Within r2SCAN with HSE06 band edges, a Pt dopant on a B site in Al7BN8 in Cm (an ordered alloy, in the growth that favours it most, with chemical potentials relative to the elements of -0.25 eV for Pt and -1.72 eV for B) (remark: the host itself is unstable; the chemical potentials are unsure; not converged with the cell's size; not checked against measurements) is found to have a ΔEf(q = +2) with the Fermi energy at the VBM of 0.84 eV, a ΔEf(q = +1) with the Fermi energy at the VBM of 1.44 eV, a ΔEf(q = 0) with the Fermi energy at the VBM of 3.04 eV, a ΔEf(q = -1) with the Fermi energy at the VBM of 5.51 eV, a ΔEf(q = -2) with the Fermi energy at the VBM of 8.72 eV and a ΔEf(q = -3) with the Fermi energy at the VBM of 12.72 eV.
A Se dopant on a N site in wurtzite InN (with chemical potentials relative to the elements of -1.36 eV for Se and -0.2 eV for N) was studied in r2SCAN with HSE06 band edges + a hydrogenic model with r2SCAN's band mass (remark: an unsure finite-size correction; not converged with the cell's size; not checked against measurements), where its ΔEf(q = 0) with the Fermi energy at the VBM equals 0.29 eV.
A P dopant on a Se site in alpha-Bi2Se3 (on the 6c site with 3 Bi neighbours at a mean 2.85 Å, in the growth that favours it most, with chemical potentials relative to the elements of 0 eV for P and -0.73 eV for Se) was studied in r2SCAN+rVV10 with HSE06 band edges (remark: an unsure finite-size correction; not checked against measurements), where its ΔEf(q = +5) with the Fermi energy at the VBM equals 0.27 eV.
Within r2SCAN with HSE06 band edges, a Re dopant on a Sr site in cubic SrTiO3 (in the growth that favours it most, with chemical potentials relative to the elements of 0 eV for Re and -4.79 eV for Sr) (remark: not checked against measurements) is found to have a ΔEf(q = +4) with the Fermi energy at the VBM of -7.24 eV, a ΔEf(q = +3) with the Fermi energy at the VBM of -4.94 eV, a ΔEf(q = +2) with the Fermi energy at the VBM of -2.46 eV, a ΔEf(q = +1) with the Fermi energy at the VBM of 0.41 eV and a midgap formation energy of -0.58 eV.